amorphous In-Ga-Zn oxide (In:Ga:Zn = 10:1:1), In atom (bonded to 6 O; 3.41 Å from the defect) at an O vacancy holding one H (charge +1; as H on metal; the missing O was bonded to 3 In; nearest metals In at 2.0 Å, In at 2.3 Å, In at 2.4 Å, In at 3.1 Å and In at 3.6 Å) / LAK on r²SCAN geometries (remark: such values missed their lab check, which had only other elements; a learned potential made the glass) / quadrupole coupling C_Q of ¹¹⁵In: -220 MHz
clean TiN(100) surface, full inhibitor layer of 1,2-ethanedithiol (bound by ethanedithiol → C2H5S2* + ½ H2), grafting density 3.4 molecules/nm², 1.78 nm² simulation cell / rev-vdW-DF2//r²SCAN+rVV10 (remark: r2SCAN+rVV10 missed its lab check on layers' densities and losses) / mean reaction energy per molecule: -1.80 eV / reaction energy of putting back the most weakly held molecule: -1.72 eV